Computed values

We ran PBE on TaNbMo2As4 (Pm, #6) (-2.4% biaxial strain in the (001) plane) and found that its d_max from Ta to its first coordination shell is 2.777 Å and its out-of-plane strain ε⊥ for the (001) orientation is 2.402 %.